Calculated properties

zinc-blende boron monophosphide, (001) in-plane biaxial strain of -1.5% / GW (G0W0@PBE) / theoretical band gap: 1.7 eV; vs experiment: unstrained BP (zincblende, F-43m): band gap = 2.1 eV (300 K)
NaSb (space group P4/mmm), (001) in-plane biaxial strain of -1% / WC / theoretical band gap: 0.0 eV; vs experiment: unstrained NaSb (monoclinic, P21/c): band gap = 0.8 eV (approximate)
Cd₂ZnMg₃S₃Se₃ (space group Cm), +3% [010] uniaxial strain, lateral dimensions fixed / r2SCAN / theoretical band gap: 2.1 eV
RuPdNi2Ge4 (space group Pm), -1.5% biaxial strain in the (001) plane / r2SCAN / theoretical band gap: 0.0 eV